First-principles data

InGaZnO4 (amorphous, low density, 4.75 g/cm³), Zn atom (neighbours O at 1.82, 2.00, 2.02 and 2.04 Å; nearest metal In at 2.77 Å), no defects, quench #5
functional: HSE06 ΔSCF on r²SCAN geometries
remark: not checked against measurements; a learned potential made the glass
Zn 2p core-level binding energy shift relative to the Zn average in the defect-free film: 0.07 eV